Calculated properties

ωB97X-D3(BJ) gives the transition state of the gas-phase ligand metathesis of RhF6 with Zn(C2H5)2 yielding Rh(C2H5)F5 and Zn(C2H5)F (quartet path, step 1 of 2) a modulus of the imaginary frequency ω‡ of 71 cm^-1, a F···Zn separation in the shorter of the additional bonds joining the reactants of 2.00 Å, a Mayer BO (F-Zn, shorter additional reactant–reactant bond) of 0.33, a F···Zn separation in the longer of the additional bonds joining the reactants of 2.08 Å, a bond order (Mayer) of the longer extra fluorine–zinc bond joining the two reactants of 0.26 and a q_Hirshfeld (first reactant fragment) of -0.86 e.
ωB97X-D3(BJ) predicts that the TS of the protolysis PtHCl(CO)2(g) + H2(g) → PtH2(CO)2(g) + HCl(g) (reaction path with 2S+1 = 1) has a modulus of the imaginary frequency ω‡ of 713 cm^-1, a bond length d_Pt–H of the additional bond between the two reacting species of 1.84 Å, an order of the additional platinum-hydrogen bond between the two reacting species from Mayer analysis of 0.26 and a q_Hirshfeld (first reactant fragment) of -0.04 e.
ωB97X-D3(BJ) predicts that the transition state of the gas-phase oxidative addition Rh(hfac)(CO)2 + H2O → RhH(hfac)(OH)(CO)2 (singlet path; hfac: hexafluoroacetylacetonate) has a modulus of the imaginary frequency ω‡ of 1200 cm^-1 and a q_Hirshfeld (first reactant fragment) of 0.14 e.
ωB97X-D3(BJ) gives the transition state of the gas-phase oxidative addition Ir(hfac)(CO)2 + CH4 → IrH(hfac)(CH3)(CO)2 (singlet path; hfac: hexafluoroacetylacetonate) a modulus of the imaginary frequency ω‡ of 955 cm^-1 and a q_Hirshfeld (first reactant fragment) of -0.07 e.
B3LYP-D4/C-PCM predicts that the first transition state in the aqueous cleavage of the Zr-N bond of ZrF3-NHZr(OH)3 (a cluster model of the oxidised surface of a nitride of Zr) by HF (3 further explicit waters, etchant at 1 mol/L, a path on which the metal first binds the new group; at this point: Zr-F forms) has a modulus of the imaginary frequency ωi of 108 cm^-1 and a ∠(incoming group···central atom–leaving group) of 89 deg.
ωB97X-D3(BJ) predicts that the transition state of the gas-phase ligand metathesis of Si(OCH3)4 with GeH4 yielding SiH(OCH3)3 and GeH3OCH3 (reaction path with 2S+1 = 1) has a modulus of the imaginary frequency ω‡ of 72 cm^-1 and a q_Hirshfeld (first reactant fragment) of -0.07 e.
ωB97X-D3(BJ) predicts that the TS of the protolysis SiH2Cl2(g) + CH3CH2OH(g) → SiHCl2OCH2CH3(g) + H2(g) (reaction path with 2S+1 = 1) has a modulus of the imaginary frequency ω‡ of 1338 cm^-1, a bond length d_Si–H of the additional bond between the two reacting species of 1.90 Å, an order of the additional silicon-hydrogen bond between the two reacting species from Mayer analysis of 0.18 and a q_Hirshfeld (first reactant fragment) of -0.18 e.
ωB97X-D3(BJ) predicts that the transition state of the gas-phase reaction Mo(N(CH3)2)4 + Si(OH)(NH2)3 → Mo(OSi(NH2)3)(N(CH3)2)3 + HN(CH3)2 (singlet path; second reactant: a molecular model of a silanol on nitride; surface modeled: silicon nitride) has a modulus of the imaginary frequency ω‡ of 824 cm^-1 and a q_Hirshfeld (first reactant fragment) of 0.15 e.
ωB97X-D3(BJ) predicts that the TS of the protolysis Sn(CH3)2(NH2)2(g) + NH3(g) → Sn(CH3)(NH2)3(g) + CH4(g) (reaction path with 2S+1 = 1) has a modulus of the imaginary frequency ω‡ of 1398 cm^-1 and a q_Hirshfeld (first reactant fragment) of -0.11 e.
ωB97X-D3(BJ) predicts that the TS of the protolysis Hf(CH3O)I3(g) + CH3OH(g) → Hf(CH3O)2I2(g) + HI(g) (reaction path with 2S+1 = 1) has a modulus of the imaginary frequency ω‡ of 317 cm^-1 and a q_Hirshfeld (first reactant fragment) of 0.04 e.
ωB97X-D3(BJ) gives the transition state of the gas-phase silylation Pt(acac)2 + SiHCl3 → Pt(SiCl3)(acac) + Hacac (singlet path, step 2 of 2; Hacac: acetylacetone (enol), acac: acetylacetonate) a modulus of the imaginary frequency ω‡ of 102 cm^-1, a bond length d_Pt–H of the additional bond between the two reacting species of 1.55 Å, an order of the additional platinum-hydrogen bond between the two reacting species from Mayer analysis of 0.68 and a q_Hirshfeld (first reactant fragment) of 0.04 e.
ωB97X-D3(BJ) gives the TS of the protolysis BBr3(g) + HN(CH3)2(g) → BBr2N(CH3)2(g) + HBr(g) (reaction path with 2S+1 = 1) a modulus of the imaginary frequency ω‡ of 252 cm^-1 and a q_Hirshfeld (first reactant fragment) of -0.33 e.
ωB97X-D3(BJ) predicts that the protolysis transition state (NbF5 + CH3C(O)OH → Nb(CH3C(O)O)F4 + HF, gas phase) (reaction path with 2S+1 = 1) has a modulus of the imaginary frequency ω‡ of 182 cm^-1 and a q_Hirshfeld (first reactant fragment) of 0.02 e.
B3LYP-D4/C-PCM gives TS1 for Sc–O cleavage by H3PO4 in the Sc2O3 cluster model Sc(OH)F(H2O)-OSc(OH)2(H2O) in aqueous solution (3 further explicit waters, etchant at 1 mol/L, a path on which the metal first binds the new group; at this point: Sc-O forms) a modulus of the imaginary frequency ωi of 64 cm^-1.
ωB97X-D3(BJ) gives the transition state of the gas-phase ligand exchange Pt(CH3)Cl(CO)2 + Al(CH3)3 → Pt(CH3)2(CO)2 + Al(CH3)2Cl (singlet path) a modulus of the imaginary frequency ω‡ of 130 cm^-1 and a q_Hirshfeld (first reactant fragment) of 0.27 e.
ωB97X-D3(BJ) gives the transition state of the gas-phase protolysis Ru(CH2CHCH2)2(cod) + CH3OH → Ru(CH2CHCH2)(CH3O)(cod) + CH3CHCH2 (singlet path; cod: 1,5-cyclooctadiene) a modulus of the imaginary frequency ω‡ of 1133 cm^-1 and a q_Hirshfeld (first reactant fragment) of 0.08 e.